DFT results

## CuNbO3 in P-1, Zn substituting for Cu, 1 in 6
r2SCAN+rVV10 results
calculated widest gap near the Fermi level: 0.458 eV
calculated gap between filled and empty levels: 0.458 eV
lab value: undoped CuNbO3 (monoclinic, C2/m): band gap = 2.0 eV

## HgCd4S4Se in P1, No. 1, Cl on the S site (Cl_S) (site 4 of 4), substitution level 1/16
r2SCAN meta-GGA results
substitution energy: 0.11 eV

## SnGe2 in Imma, No. 74, (001)-oriented surface, H-terminated 12.0 Å slab
HSEsol results
remark: doubtful: this k-mesh is coarse for a metal
ionization potential: 4.53 eV

## InNbTaC in P-6m2, No. 187
HSE06 hybrid DFT results
density of states within about 0.4 eV of the Fermi level: 0.341 states/eV per atom

## AgYTeS in Cmm2, No. 35
r2SCAN meta-GGA results
volume: 25.4 Å³ per atom

## PdAsS in P213, No. 198, (001)-oriented surface, 11.8 Å thin film
r2SCAN meta-GGA results
remark: doubtful: the gap is so narrow that the bands may be crossed or inverted
calculated band gap: 0.10 eV

## Ag2Al in P4/nmm, (100) surface, 10.0 Å film
HSE06 hybrid DFT results
calculated band gap: 0.00 eV

## SnNa2ICl3 in Amm2, No. 38
GGA-PBEsol results
density: 3.316 g/cm³
mean distance to the nearest neighbour: 2.857 Å
lattice constant a: 4.126 Å
lattice constant b: 12.12 Å
lattice constant c: 7.968 Å
mean distance from I to its 4 nearest neighbours: 3.202 Å

## TcRb3O4 in I-42m, No. 121
r2SCAN meta-GGA results
mean electron mass: 1.65 electron masses

## Al3CuPt4 in Fmmm, No. 69
EAM (force field) results
remark: doubtful: it relaxed to a cell whose proportions differ from the given one's by over 8%; without LO-TO splitting
top optical phonon: 309 cm⁻¹

## ScInN2 in P-4m2
r2SCAN meta-GGA results
lattice constant a: 3.509 Å
lattice constant c: 4.871 Å

## AuIrSr4 in P4/mmm, No. 123
GGA-PBEsol results
remark: without LO-TO splitting
top optical phonon: 152 cm⁻¹